- alpha-thorium(331) surface: r2SCAN+rVV10 E_surf 1.5 J/m^2